DFT results

Nb5CrMn4 in P4/mmm, (110) surface, 6.4 Å film | r²SCAN | work function: 4.42 eV
OsAl2 in I4/mmm, (001) surface, 8.3 Å film | r²SCAN | work function: 3.02 eV
Sn5GeS6, two-dimensional structure | GGA-PBEsol (remark: doubtful) | ionization potential: 4.48 eV
triclinic Pb3SnS4 in P-1, neutral S-on-Sn antisite (SSn), 32 atoms per supercell, pure elements as reference | PET-OMAD-S (machine-learned potential) | ΔEf: 1.80 eV